According to r2SCAN+U, BaV10O17 in C2/c has a depth of the other spin channel's band edge below the valence band maximum of 0.06 eV and a conduction band edge splitting ΔE_c between spin channels of 0.48 eV.
According to r2SCAN+U, ordered Sr2FeW0.5Mo0.5O6 in P-1 has a V_zz(Fe) of -1.54 ×10²¹ V/m², an EFG asymmetry parameter η at the Fe site of 0.67, a V_zz(W) of 4.64 ×10²¹ V/m², an EFG asymmetry parameter η at the W site of 0.80, a V_zz(Mo) of -9.74 ×10²¹ V/m² and an EFG asymmetry parameter η at the Mo site of 0.39.